lithium europium erbium selenide (LiEuErSe₃) [No. 12] | PBE+U | ΔHf -2.03 eV/atom
L10 FePd [P4/mmm] | EAM (force field) | lowest Γ-point phonon frequency excluding acoustic modes (imaginary reported as negative) 170.3 cm^-1
magnesium nickel iron oxide (MgNiFe₄O₈) [No. 160], under +1.12% shear between [112̄0] and [0001] | PBE | ⟨dNN⟩ 1.953 angstrom | shortest O–X distance (X in the first shell) 1.896 angstrom | maximum distance from O to its first-shell neighbors 2.102 angstrom
PbSi₅N₈ [No. 166], +4.5% equibiaxial strain in (0001) | HSE06@PBE | computed smallest direct gap 1.976 eV
lanthanum copper silicide (La₂CuSi) [No. 123] | MACE-MPA-0 (machine-learned potential) | bulk elastic modulus 47 GPa
Ge₄Si₃ [No. 160], -2.4% equibiaxial strain in (0001) | PBEsol | cell volume per atom 20.7 A^3/atom
calcite-type FeBO₃ | PBEsol (remark: not the ground state; without LO-TO splitting) | highest Γ-point phonon frequency 1183 cm^-1
Sn2S2SeTe [P3m1], P3m1 order with 20% unlike pairs | PBEsol+D3 | near-Fermi-level density of states (DOS, window half-width ≈ 0.4 eV) 0.261 states/eV per atom
NbReGe₂Si₂ [No. 8], +1% equibiaxial strain in (001) | PBE | near-Fermi-level density of states (DOS, window half-width ≈ 0.2 eV) 0.250 states/eV per atom
In₃GaSe₃S [No. 156] | MACE-MPA-0+D3(BJ) (machine-learned potential) (remark: without LO-TO splitting) | highest Γ-point phonon frequency 280 cm^-1
Zn2AsBr [R3m] | HSE06 | computed bandgap energy 0.29 eV
Sr₂RuO₂S₂ [No. 139], +0.75% equibiaxial strain in (110) | PBEsol | magnetic moment per atom 0.26 μB/atom
Nb4As3P [P1], P1 order with 44% unlike pairs | r²SCAN | ΔE vs. Cm order 2.368 meV per atom
In₄GaP₂Sb₃ [No. 160], +1.6% uniaxial strain parallel to [0001] | PET-OMat-S (machine-learned potential) | E(ε) − E(0) 1.797 meV per atom | uniaxial stress σ (positive in tension) 1.172 GPa
NaBaSnBiO6 [F-43m] | LDA (remark: doubtful) | near-Fermi-level density of states (DOS, window half-width ≈ 0.2 eV) 0.178 states/eV per atom
GaAlAsP [No. 8] | r²SCAN | harmonic average of the effective mass of holes over crystal directions 0.255 mₑ